Simulation summary

According to DFT-r2SCAN, LiCu2Se2 in #164 has a calculated E_gap of 0.00 eV.